PBEsol predicts that the (1 1 0) face of LuZn2 (Imma) (5.5 Å thick film) has a surface formation energy of 1.6 J/m².

r2SCAN gives Zr6ON (P312) a density of electronic states g(E) within roughly 0.4 eV on either side of the Fermi level of 0.621 states/eV per atom and a ΔH_mix relative to Zr3O (P-31c) and Zr3N (P-31c) of -2.909 meV atom⁻¹.